According to RPBE on rescaled r2SCAN geometries, a free-standing 2.66 nm diameter [110] nanowire of Al [Fm-3m] (99 atoms per repeat, 300 K, current along the wire) (remark: not checked against measurements; the k-mesh may miscount a channel) has a ballistic conductance at E − EF = -0.2 eV of 77.8 G₀, a ballistic conductance at E − EF = -0.1 eV of 70.4 G₀, a ballistic conductance at E − EF = +0.1 eV of 73.2 G₀ and a ballistic conductance at E − EF = +0.2 eV of 72.4 G₀.
At the harmonic transition-state theory on rev-vdW-DF2 level, the reaction between adsorbed Ir(acac)2 and one oxygen adatom on Ir(111) yielding surface-bound Ir(CH₃C(O)CC(CH₃)O)(acac) and OH species (acac: acetylacetonate) (remark: this method missed its lab check on barriers; the barrier may be too low, as DFT didn't follow the whole path) shows a log10 of the forward rate coefficient in s⁻¹ per surface site at 200 °C, for unit coverages of the reactants of -2.0, a log10 of the forward rate coefficient in s⁻¹ per surface site at 300 °C, for unit coverages of the reactants of 0.4, a log10 of the forward rate coefficient in s⁻¹ per surface site at 400 °C, for unit coverages of the reactants of 2.1 and a log10 of the reverse rate constant in s⁻¹ at 300 °C, per site at unit coverages of -4.4.
At the RPBE//r2SCAN+rVV10 level, the reaction In(Me2amd)2* + F* + H(Me2amd)(g) → In(Me2amd)3* + HF(g) (Me2amd = N,N'-dimethylacetamidinate) at a top In atom (originally bonded to 3 O and 3 F) on fluorinated bixbyite In₂O₃(111), F areal density 3.4 × 10¹⁴ cm⁻² (periodic surface cell, 1.78 nm² in area) (remark: not checked against measurements; a state may be metastable) shows a reaction energy of ligand uptake of 2.03 eV.
According to transition-state theory on r2SCAN+rVV10 (no better than guessing on published processes), the initial uptake of tricarbonyl(trimethylenemethane)ruthenium after the inhibitor (dimethylamino)trimethylsilane (100 Pa; a full layer wherever it stays) on bare NiSi(010), in the setting Pnma, whose b is the shortest axis versus amorphous SiO2 with 4.1 OH per nm² (at 10 Pa precursor) (remark: this method missed its lab check on sticking probabilities; first steps on ideal surfaces, not a film's selectivity; one patch of a glass that a learned potential made; the limits are for a further step that takes 1 s or no time; the reference surface relaxed to a lower form; the slab has a lower form; this approach missed its lab check on selectivity; uptake on NiSi(010) may be too low; uptake on SiO2 is rough) has a lower bound on log₁₀(r_NiSi(010)/r_SiO₂) at 150 °C of 33.9, a lower bound on log₁₀(r_NiSi(010)/r_SiO₂) at 250 °C of 27.1, an upper estimate of the log10 relative uptake rate, NiSi (010) versus SiO₂, at 150 °C of 37.5 and an upper estimate of the log10 relative uptake rate, NiSi (010) versus SiO₂, at 250 °C of 33.4.
At the DFT-PBEsol level, wurtzite GaN doped with 33.3% La on the cation sites ((0001) film, -3% epitaxial strain, one Ga₃₂La₁₆N₄₈ SQS supercell, single-domain state) (remark: the same calculation in r2SCAN+rVV10 missed its lab check; functionals disagree widely) shows a substrate-clamped piezoelectric constant d33,f in the out-of-plane direction of -0.60 pm/V.
At the ωB97M-V//ωB97X-D3(BJ) level, the gas-phase dissociative electron attachment e⁻ + NbMe3 → NbMe2⁻ + CH3 (remark: not checked against measurements; a ground state's spin is unsure) shows a 0 K thermochemical threshold energy of 2.21 eV.
At the HSE06 (relaxed in HSE06) level, Cl on O's site in amorphous In-Ga-Zn oxide (In:Ga:Zn = 3:2:1) (remark: a learned potential made the glass; not checked against measurements) shows a site-to-site spread (1σ) in the reaction energy of filling V_O from ½Cl₂ (empty q = 0, filled q = +1, EF at the CBM) of 0.69 eV and a site-to-site spread (1σ) in the reaction energy of filling V_O from ½Cl₂ (empty q = +2, filled q = +1, EF at the CBM) of 0.61 eV.
At the HSE06 on r2SCAN geometries level, an O atom (bonded to 4 In at 2.06 to 2.36 Å) in amorphous 3:1:2 indium-gallium-zinc oxide (undefected host, quenched structure no. 6) (remark: such values missed their lab check; a learned potential made the glass) shows a ¹⁷O quadrupole coupling C_Q (eQV_zz/h) of 2.17 MHz.
According to DFT (r2SCAN), an O atom (neighbours Ga at 1.88 Å (which has 4 O), Ga at 1.90 Å (4 O), In at 2.13 Å (5 O); 2.63 Å from the defect) at interstitial H (charge -1; as H on metal; nearest metals In at 1.9 Å, Ga at 2.4 Å, In at 2.6 Å, Ga at 2.9 Å and In at 3.0 Å) in amorphous In-Ga mixed oxide with a molar In-to-Ga ratio of 2:1 (remark: not checked against measurements; a learned potential made the glass; usually not the lowest form at this charge; without the cell's charged background, about 0.2 eV higher per unit of positive charge; with the core hole its sign may differ) has an initial-state O 1s core-level binding energy shift relative to the O average in the defect-free film of 0.00 eV and an initial-state O 1s core-level shift (CLS) from the same atom's binding energy in the pristine structure of -0.37 eV.
At the transition-state theory on rev-vdW-DF2//r2SCAN+rVV10 level, the reaction Ru(tmm)(CO)3 → Ru(tmm)(CO)2* + CO (Ru(tmm)(CO)3 = tricarbonyl(trimethylenemethane)ruthenium) at a full inhibitor layer of aniline (bound by aniline + OH* → C6H6N* + H2O; 3.9 per nm²), less one molecule per cell, on a-Ta₂O₅ with an OH site density of 4.7 sites/nm² (1.27 nm² surface unit cell, gas-phase pressure of 10 Pa) (remark: not checked against measurements; one patch of a glass that a learned potential made; the slab has a lower form; with estimated vibrations) shows a log10(k/s⁻¹) from the adsorbed state at 250 °C of -5.7.
According to LAK + Boltzmann transport with a constant mean free path, monoclinic CaCu [P2₁/m, No. 11] (DFT-r2SCAN optimised structure, b0 < a0 < c0) (remark: the same calculation in r2SCAN missed its lab check; so anisotropic that a polycrystal's value can lie far from the mean) has a 295 K Hall concentration (unsigned, from the mean Hall coefficient) of 1.64 ×10²² cm⁻³ and a ratio of Hall mobility to mean free path (in nm) at 295 K of 2.09 cm² V⁻¹ s⁻¹.
At the scalar-relativistic Hartree-Fock level, an isolated Al⁰–Si⁰ atom pair (lowest electronic state found, relative to the separated-atom limit) (remark: not checked against measurements) shows a potential energy of interaction with the atoms 0.4 Å apart of 887.7 eV, a potential energy of interaction with the atoms 0.45 Å apart of 687.8 eV, a potential energy of interaction with the atoms 0.5 Å apart of 535.4 eV, a potential energy of interaction with the atoms 0.6 Å apart of 302.2 eV, a potential energy of interaction with the atoms 0.7 Å apart of 178.9 eV and a potential energy of interaction with the atoms 0.8 Å apart of 112.2 eV.
At the r2SCAN+rVV10//rev-vdW-DF2 level, triclinic MoOCl₄ (molybdenum oxytetrachloride) [P-1, No. 2] (remark: not checked against measurements; has imaginary modes) shows an enthalpy of formation (from solid Mo and O₂ gas and Cl₂ gas) of -1.31 eV atom⁻¹.
At the LAK on r2SCAN geometries level, a Ga atom (neighbours O at 1.86, 1.90, 1.94 and 2.10 Å; H at 1.67 Å; nearest metal Ga at 2.99 Å; 1.67 Å from the defect) at an O vacancy holding two H (charge +2; as one H on metal and a hydroxyl; the missing O was bonded to 1 In and 2 Ga; nearest metals Ga at 1.6 Å, Ga at 2.0 Å, In at 2.6 Å, Ga at 3.2 Å and Ga at 3.3 Å) in amorphous In-Ga-Zn oxide (In:Ga:Zn = 1:4:1) (remark: such values missed their lab check; a learned potential made the glass) shows a C_Q(⁷¹Ga) of -15.9 MHz and a quadrupolar asymmetry of 0.38.
At the r2SCAN on HSE06 geometries level, the complex formed by the N vacancy and Mg incorporated on the Si sublattice (VN–MgSi) in β-silicon nitride [P6₃/m, No. 176] (charge 0, spin 1/2, on the N site with 3 Si at a mean 1.73 Å, about Cs symmetry, nucleus: N with 3 Si at 1.69 to 1.76 Å, 3.76 Å from the atom with the most spin, mean of 2 alike) (remark: this charge is never the stable one) shows a ¹⁴N nuclear quadrupole coupling constant of -2.14 MHz and an integrated spin magnetization in the atom's Voronoi volume of 0.032 electrons.
According to r2SCAN+rVV10, Mo(CO)6 adsorbed on a full inhibitor layer of benzotriazole (bound by benzotriazole → C6H5N3*; 2.0 per nm²), less one molecule per cell, on bare Mo(110) (1.54 nm² cell) (remark: the adsorbed molecule has taken so much charge that it has all but reacted) has a shortest carbon–molybdenum distance, from the molecule to the surface of 2.12 angstrom, a height of the precursor's Mo relative to the undisturbed layer's topmost non-H atom of 0.1 angstrom and a net QTAIM (Bader) charge of the adsorbed species of -3.34 e.
At the optB88-vdW//rev-vdW-DF2 level, the reaction CH3CH2CH2CH3* → CH3CH2CH2CH2* + H* on W(110) (remark: the same calculation in rev-vdW-DF2 missed its lab check) shows an energy barrier for the surface reaction from the adsorbed initial state of 0.76 eV and a saddle-point energy with respect to the gaseous reactant of 0.21 eV.
At the r2SCAN-D4//ωB97X-D3(BJ) level, the gas-phase dissociative ionization e⁻ + LaCl2(NCO) → LaCl(NCO)⁺ + Cl + 2 e⁻ (remark: not checked against measurements) shows a 0 K thermochemical threshold energy of 11.06 eV.
According to r2SCAN with spin–orbit coupling, tetragonal SrPdGe₃ [I4mm, No. 107] (geometry optimized at the r²SCAN level) has a ballistic-limit conductance per cross-sectional area, current crossing the (001) plane of 0.383 ×10¹⁵ S/m², a ballistic-limit conductance per cross-sectional area, current crossing the (100) plane of 0.521 ×10¹⁵ S/m², a ballistic-limit conductance per cross-sectional area, current crossing the (110) plane of 0.518 ×10¹⁵ S/m², a ballistic-limit conductance per cross-sectional area, current crossing the (101) plane of 0.507 ×10¹⁵ S/m² and a ballistic-limit conductance per cross-sectional area, current crossing the (111) plane of 0.509 ×10¹⁵ S/m².
At the r2SCAN-D4//ωB97X-D3(BJ) level, the gas-phase dissociative ionization e⁻ + Al(SiMe3)Cl2 → Al(SiMe3)Cl⁺ (rearranged) + Cl + 2 e⁻ (remark: not checked against measurements) shows a 0 K thermochemical threshold energy of 11.22 eV.
At the scalar-relativistic MP2 level, an isolated Rb⁰–Au⁰ atom pair (lowest electronic state found, relative to the separated-atom limit) (remark: not checked against measurements) shows a potential energy of interaction with the atoms 1.1 Å apart of 155.2 eV, a potential energy of interaction with the atoms 1.2 Å apart of 99.43 eV, a potential energy of interaction with the atoms 1.3 Å apart of 64.30 eV, a potential energy of interaction with the atoms 1.4 Å apart of 41.70 eV, a potential energy of interaction with the atoms 1.5 Å apart of 26.96 eV and a potential energy of interaction with the atoms 1.6 Å apart of 17.26 eV.
According to r2SCAN ΔSCF on r2SCAN+rVV10 geometries, a Br atom (bonded to Zr, and to Cu of the surface; one of 2 alike) of intact adsorbed ZrBr4 on bare Cu(111) (coverage 1.14 per nm²) (remark: its lab check passed, but had no case like this) has a Br 3d5/2 binding energy (referenced to the Fermi level, calibrated to one measured line) of 68.94 eV.
According to HSE06-D3(BJ)//r2SCAN+rVV10, the reaction SiH4(g) + H* → SiH3* + H2(g) (exchange with a surface group; the two bonds swap partners) at a surface Ge atom next to Si on Si(001)-2x1:H (slab model with a 2.36 nm² lateral cell) (remark: not checked against measurements) has an E_ads of the unreacted molecule (negative = bound) of -0.29 eV, a reaction energy from separated reactants to separated products of -0.39 eV, a reaction energy ΔE, separated reactants → adsorbed products (before desorption) of -0.44 eV and an E_des of the gaseous product of 0.05 eV.
At the PBE0-D3(BJ)//ωB97X-D3(BJ) level, gaseous IrCl2⁺ (quintet, cation of: iridium dichloride) (remark: the singlet is spin-contaminated, so the true gap may differ much) shows a singlet–quintet electronic energy gap, E(singlet) − E(quintet) of 0.52 eV.
At the harmonic transition-state theory on r2SCAN+rVV10//rev-vdW-DF2 level, CH₃CH(CH₃)O loss from AlH₂(CH₃CH(CH₃)O)* to give AlH₂* + CH₃CH(CH₃)O* on Al₃Ti(110) (Al-terminated) (remark: the same calculation in rev-vdW-DF2 missed its lab check on barriers) shows a log10 of the rate constant of the forward reaction in s⁻¹ at 200 °C of 7.3, a log10 of the rate constant of the forward reaction in s⁻¹ at 300 °C of 8.3, a log10 of the rate constant of the forward reaction in s⁻¹ at 400 °C of 8.9, a log10 of the reverse rate constant in s⁻¹ at 300 °C, per site at unit coverages of 11.6 and a log10 of the reaction probability per incident gas molecule at 300 °C of 0.0.
At the binary-encounter-Bethe (BEB) theory on Hartree-Fock orbitals with an ωB97M-V threshold level, gaseous ZrMeF3 (name: trifluoro(methyl)zirconium) (remark: not checked against measurements; Hartree-Fock's electronic state may differ from DFT's) shows a total electron-impact ionization cross section at 12 eV of 0.140 Å², a total electron-impact ionization cross section at 15 eV of 0.474 Å², a total electron-impact ionization cross section at 20 eV of 1.79 Å², a total electron-impact ionization cross section at 30 eV of 4.64 Å², a total electron-impact ionization cross section at 50 eV of 7.46 Å² and a total electron-impact ionization cross section at 70 eV of 8.57 Å².
According to r2SCAN ΔSCF on r2SCAN+rVV10 geometries, an Al atom (bonded to 3 Cl, and to O of the surface) of intact adsorbed Al2Cl6 on silanol-terminated SiO₂ (α-cristobalite, (101) face) with 4.9 single ≡Si–OH sites per nm² (coverage 0.61 × 10¹⁴ cm⁻²) (remark: not checked against measurements; partly dissociated, with a bond stretched by over 18%; at best metastable, as a reacted form is lower) has an Al 2p3/2 BE shift from Al with 4 bonded Cl neighbors in Al₂Cl₆ vapor of -0.96 eV, an Al 2p3/2 binding-energy shift excluding final-state relaxation, relative to Al coordinated to 4 Cl in gaseous Al₂Cl₆ of -0.46 eV and an Al 2p3/2 final-state shift (screening part only) vs. Al bonded to 4 Cl in Al₂Cl₆(g) of -0.50 eV.
According to r2SCAN with spin–orbit coupling + Boltzmann transport with a constant mean free path, tetragonal LaRu₂Ge₂ [I4/mmm, No. 139] (geometry optimized at the r²SCAN level) (remark: the same calculation in r2SCAN missed its lab check; so anisotropic that a polycrystal's value can lie far from the mean) has an ordinary low-field Hall coefficient RH for B ∥ a at 295 K (negative for electrons) of 2.64 ×10⁻¹⁰ m³/C, an ordinary weak-field Hall coefficient at 295 K with the field along the c axis (negative for electron-like carriers) of 3.05 ×10⁻¹⁰ m³/C and a directionally averaged low-field Hall coefficient R0 at T = 295 K of 2.77 ×10⁻¹⁰ m³/C.
According to transition-state theory on rev-vdW-DF2//r2SCAN+rVV10, the reaction Ru(EtCp)2 → C14H17Ru* + H* (by C-H scission; Ru(EtCp)2 = bis(ethylcyclopentadienyl)ruthenium) at a full inhibitor layer of HCOOH (bound by HCOOH → CHO2* + ½ H2; 7.6 per nm²), less one molecule per cell, on bare ruthenium(0001) (1.57 nm² surface unit cell, gas-phase pressure of 10 Pa) (remark: not checked against measurements; an unconfirmed saddle; assumes that the H is carried off; with estimated vibrations) has a log10(r_net / s⁻¹) per site at 150 °C, competing reactions neglected of -8.3, a log10(r_net / s⁻¹) per site at 250 °C, competing reactions neglected of -7.1 and a log10(r_net / s⁻¹) per site at 350 °C, competing reactions neglected of -6.2.
At the DFT (r2SCAN) level, orthorhombic CaPtIn [Pnma, No. 62] (DFT-r2SCAN optimised structure, b0 < a0 < c0) shows an average Fermi velocity of 6.59 ×10⁵ m/s.
At the optB88-vdW//r2SCAN+rVV10 level, the reaction O-[C4H12NSi]* + MoCl5 → O-MoCl4* + [C4H12NSi]Cl* at a full inhibitor layer of bis(dimethylamino)dimethylsilane (bound by SiMe2(NMe2)2 + H* → SiC4H12N* + C2H7N; 2.0 per nm²), less one molecule per cell, on a-TiO₂ with an OH site density of 4.1 sites/nm² (1.46 nm² of surface per supercell) (remark: not checked against measurements; an unconfirmed saddle; one patch of a glass that a learned potential made) shows a saddle-point energy relative to the isolated reactants of 0.09 eV and a transition-state energy relative to the adsorbed state of 1.64 eV.
At the LAK on r2SCAN geometries level, an O atom (bonded to 2 In and 1 Ga; 3.80 Å from the defect) at an O vacancy (charge 0; the missing O was bonded to 3 In; nearest metals In at 1.7 Å, In at 1.8 Å, In at 2.1 Å, Zn at 3.1 Å and In at 3.2 Å) in InGaZnO₄ with an amorphous structure (remark: such values missed their lab check; a learned potential made the glass) shows a ¹⁷O quadrupole coupling C_Q (eQV_zz/h) of 5.33 MHz.